clean strained Si(001)-(2×1), ε∥ = −3.0%, reaction N (adatom) + Si (top layer) → N (top layer) + Si (adatom) (incorporation of an adatom), 2.22 nm² supercell by r²SCAN+rVV10 → average bond length between the N adatom and the host atoms 1.65 Å, mean length of the bonds between nitrogen in the uppermost layer and neighbouring host atoms 1.80 Å